DFT results

We ran TM on strontium-site calcium (Ca_Sr) in Bi2Mg2Sr (P-1, triclinic) (1 in every 5 substituted) (remark: doubtful: it includes the strain energy of another functional's geometry) and found that its substitution energy E_sub is 0.4 eV. We ran HSE06+D3(BJ) on tellurium-site phosphorus (P_Te) (site 2 of 2) in Pt2SSe2Te (Pm, monoclinic) (1 in every 4 substituted) and found that its substitution energy E_sub is 0.3 eV. We ran HSE06 hybrid DFT on Pb substituting for Au (site 2 of 2) in Tl2Au4S3 (Pmmn) (1 in 16) (remark: doubtful: it includes the strain energy of another functional's geometry) and found that its substitution energy E_sub is 1.1 eV. When Se substituting for P in CaRuFeP2 (I-4m2) (1 in 10) is calculated with r2SCAN meta-GGA, the substitution energy E_sub is 1.2 eV. We ran r2SCAN meta-GGA on oxygen-site nitrogen (N_O) (2-fold site) in LN (Pm, monoclinic) (1 in every 18 substituted) and found that its substitution energy E_sub is 5.3 eV. When mercury-site silver (Ag_Hg) in Hg2Cd2SeTe3 (P-4m2, tetragonal) (1 in every 8 substituted) is calculated with PET-OMat-S (machine-learned potential), the substitution energy E_sub is 0.3 eV. We ran HSE06 hybrid DFT on Cd substituting for V in NiV2S4 (P-1) (1 in 10) and found that its substitution energy E_sub is 3.2 eV. We ran HSE06 hybrid DFT on silicon-site tin (Sn_Si) (site 4 of 9) in Ge5Si9C2 (Pm, monoclinic) (1 in every 18 substituted) (remark: doubtful: it includes the strain energy of another functional's geometry) and found that its substitution energy E_sub is 1.1 eV. When nickel-site iron (Fe_Ni) (site 2 of 7) in Ni7PdGe4 (Pm, monoclinic) (1 in every 14 substituted) is calculated with SOGGA, the substitution energy E_sub is 0.5 eV. We ran r2SCAN meta-GGA on Ni substituting for In in YInO3 (P63cm) (1 in 6) (remark: doubtful) and found that its substitution energy E_sub is 2.9 eV. We ran HSE06 hybrid DFT on Pb substituting for Ag in chalcopyrite AgAlSe2 (I-42d) (1 in 10) (remark: doubtful: it includes the strain energy of another functional's geometry) and found that its substitution energy E_sub is 2.0 eV. When In substituting for Si (next to 3 C) in Ge2SiC (Pm) (1 in 6) is calculated with MACE-MPA-0 (machine-learned potential), the substitution energy E_sub is 1.0 eV. We ran PET-OMat-S (machine-learned potential) on Co substituting for Pt in YPt2B (P3212) (1 in 18) and found that its substitution energy E_sub is 1.4 eV. When As substituting for S (site 2 of 6) in W2S3Te (P3m1) (1 in 18) is calculated with r²SCAN+D3(BJ), the substitution energy E_sub is 1.8 eV. When K substituting for Ba in Ba2Mg17 (R-3m) (1 in 4) is calculated with r2SCAN meta-GGA, the substitution energy E_sub is 1.3 eV. We ran r²SCAN+rVV10 on As substituting for Te (site 3 of 5) in W4Se3Te5 (P3m1) (1 in 15) and found that its substitution energy E_sub is 0.5 eV. When thallium-site silicon (Si_Tl) in thallium monotelluride (C2/c, monoclinic) (1 in every 16 substituted) is calculated with DFT (PBEsol), the substitution energy E_sub is 1.2 eV. When tantalum-site niobium (Nb_Ta) (next to 8 Ta) in MoTa7 (C2/m, monoclinic) (1 in every 28 substituted) is calculated with r2SCAN meta-GGA, the substitution energy E_sub is 0.0 eV. We ran mBEEF on nickel-site silver (Ag_Ni) (4-fold site) in GaNi3Ca2Si4 (C222, orthorhombic) (1 in every 9 substituted) (remark: doubtful: it includes the strain energy of another functional's geometry) and found that its substitution energy E_sub is 0.5 eV. We ran r2SCAN meta-GGA on As substituting for S (next to 2 Ac and 1 Y) in Cs2AcYS4 (P2/m) (1 in 16) and found that its substitution energy E_sub is 3.3 eV. We ran MACE-MPA-0 (machine-learned potential) on P substituting for Se (site 2 of 4) in Ta2WMoSe8 (P-6m2) (1 in 32) (remark: doubtful: it includes the strain energy of another functional's geometry) and found that its substitution energy E_sub is 1.0 eV. We ran r2SCAN meta-GGA on niobium-site tungsten (W_Nb) (site 1 of 2) in AlZnNb4C2 (P-6m2, hexagonal) (1 in every 16 substituted) and found that its substitution energy E_sub is 1.1 eV. We ran r2SCAN meta-GGA on antimony-site tin (Sn_Sb) in CdRaSbF (P4/nmm, tetragonal) (1 in every 8 substituted) and found that its substitution energy E_sub is 1.0 eV. We ran r²SCAN+rVV10 on barium-site rubidium (Rb_Ba) in tetragonal BTO (1 in every 8 substituted) (remark: doubtful: it includes the strain energy of another functional's geometry) and found that its substitution energy E_sub is 5.2 eV.